Calculated properties

1. amorphous In-Ga oxide (In:Ga = 1:2), O atom (bonded to 1 In and 3 Ga; 2.34 Å from the defect) at an O vacancy holding one H (charge +1; as H on metal; the missing O was bonded to 1 In and 3 Ga; nearest metals Ga at 2.1 Å, Ga at 2.1 Å, In at 2.2 Å, Ga at 2.4 Å and Ga at 3.2 Å): r²SCAN (remark: such values missed their lab check; a learned potential made the glass) ¹⁷O quadrupole coupling constant (C_Q) 3.06 MHz, asymmetry η_Q of the quadrupole coupling tensor 0.20
2. decomposition of SiH3SiHSiH3* to SiH3SiH* + SiH3* on the Si-terminated (10-11) facet of hexagonal-phase MoSi2: harmonic transition-state theory on RPBE//rev-vdW-DF2 (remark: the surface itself rearranges; a lower path, on which other bonds change too, may exist; the barrier may be far too high, as the path may not begin at the reactant's lowest pose) log10(k_rev/s⁻¹) at 300 °C, per site at unit coverages 4.8
3. Hf0.5Zr0.5O2:Ge (Pca2₁, Ge on 6.25% of cation sites), (111) layer under equibiaxial strain of -2%, one Hf15Zr15Ge2O64 special quasi-random cell, domain-wall-free switching through Pbcm with oxygen displaced across the cation layers: PBEsol (remark: not checked against measurements) ferroelectric switching barrier 132.5 meV per formula unit, ΔE(reversed − initial), same dopant site occupancy -9.0 meV per formula unit, switched charge density along c divided by two (P_s) 73.7 μC cm⁻²
4. hafnium zirconate in #7, Al-on-Zr substitution, polar orthorhombic phase, Hf and Zr in alternate (001) planes, charge 0, spin 1/2, about C1 symmetry, nucleus: Zr with 7 O at 2.00 to 2.47 Å, 2.47 Å from the atom with the most spin: DD-PBE0 on HSE06 geometries (remark: a lower, rearranged state exists) ⁹¹Zr quadrupole coupling constant C_Q -39.2 MHz, site spin magnetisation (Voronoi-cell integration) -0.007 electrons
5. amorphous In-Ga-Zn oxide (In:Ga:Zn = 2:1:2), Ga atom (bonded to 4 O; 3.19 Å from the defect) at interstitial H (charge -1; as H on metal; nearest metals Ga at 1.6 Å, Ga at 2.1 Å, Zn at 2.9 Å, Ga at 3.2 Å and Ga at 3.2 Å): HSE06 on r2SCAN geometries (remark: such values missed their lab check; a learned potential made the glass; usually not the lowest form at this charge; the sign means little, as η is near 1) ⁷¹Ga quadrupolar coupling constant C_Q 10.0 MHz
6. low-density amorphous InGaZnO4 (5.24 g/cm³), O atom (bonded to 3 In; 3.16 Å from the defect) at interstitial H (charge -1; as H on metal; nearest metals Zn at 1.6 Å, Zn at 2.6 Å, Ga at 2.7 Å, Zn at 3.1 Å and In at 3.1 Å): r²SCAN (remark: not checked against measurements; a learned potential made the glass; usually not the lowest form at this charge; without the cell's charged background, about 0.2 eV higher per unit of positive charge; with the core hole its sign may differ) O 1s BE shift (initial state only) vs. mean O BE of the defect-free film -0.54 eV, initial-state contribution to the O 1s binding energy shift, referenced to the same atom with no defect present -0.05 eV
7. gaseous SbCl2(OSiMe3): PBE0-D3(BJ) dipole moment 1.97 D, orbital energy of the HOMO -8.21 eV, computed H-L gap 6.69 eV, vibrational zero-point energy 308.8 kJ/mol, standard molar entropy at 298 K 492 J/(mol K), harmonic frequency of the strongest IR band 927 cm^-1
8. germanium-I, Au on a lattice site: HSE06 (remark: a further charge may be stable; this method missed its lab check) q_min (lowest stable charge state) -1 e
9. bare C54-TiSi2(001) slab, reaction [C5H7O2]* + Hf(NMe2)4 → NMe2* + [C5H7O2]Hf(NMe2)3* (Hf(NMe2)4 = tetrakis(dimethylamido)hafnium) at a full inhibitor layer of acetylacetone (enol) (bound by Hacac → C5H7O2* + H*; 2.6 per nm²), lateral cell area 1.57 nm², under 10 Pa of gas: transition-state theory on optB88-vdW//r2SCAN+rVV10 (remark: not checked against measurements; from a constrained structure, not a true saddle; other bonds change too; the product can fall back, so it assumes a further step that takes 1 s; the slab has a lower form; with estimated vibrations) log10 of the net rate per site in s⁻¹ at 150 °C, ignoring competing reactions -21.7, log10 of the net rate per site in s⁻¹ at 250 °C, ignoring competing reactions -20.1, log10 of the net rate per site in s⁻¹ at 350 °C, ignoring competing reactions -19.9
10. periclase (magnesium monoxide), pair made of a F-on-O substitution and a B-on-Mg substitution, Cs geometry, charge q = +1: RPBE at r2SCAN's lattice average distance between the defect B atom and 3 neighboring O atoms 1.542 Å, d_min(F–Mg) at the defect 2.020 Å
11. a-InGaO (In:Ga = 1:1), H atom (of a hydroxyl; nearest O at 0.980 and 2.03 Å; its O has In at 2.17 Å (which has 5 O), In at 2.34 Å (6 O), In at 2.59 Å (7 O)) at interstitial H (charge +1; as a hydroxyl; nearest metals In at 2.7 Å, In at 2.7 Å, In at 2.9 Å, Ga at 2.9 Å and In at 3.0 Å): HSE06 on r2SCAN geometries (remark: such values missed their lab check, which had only other elements; a learned potential made the glass) ²H NMR quadrupolar coupling parameter C_Q 0.253 MHz, asymmetry η_Q of the quadrupole coupling tensor 0.05
12. monoclinic HfO2 in P21/c, Al on Hf's site next to F on O's site, charge 0, on the O site with 3 Hf at 2.04 to 2.14 Å: r²SCAN O Bader charge (one atom, 5.1 Å from the defect center) -1.34 e, O Bader charge (one atom, 5.3 Å from the defect center) -1.30 e